Simulation summary

crystal & symmetry & observed & functional & G (polycrystalline average) [GPa] & aggregate Young's modulus [GPa] & isotropic Poisson's ratio & elastic stiffness coefficient c11 [GPa] & elastic stiffness coefficient c12 [GPa] & elastic stiffness coefficient c13 [GPa] \\
\hline
forsterite (Mg2SiO4) & Pnma & shear modulus = 80.5 GPa (forsterite, 298 K, Voigt-Reuss-Hill average), Young's modulus = 201 GPa (orthorhombic, polycrystal, 293 K, isotropic average from single-crystal data), Poisson's ratio = 0.238 (300 K, isotropic average from elastic moduli) & r²SCANh & 85.7 & 212 & 0.237 & 210 & 74.9 & 70.6 \\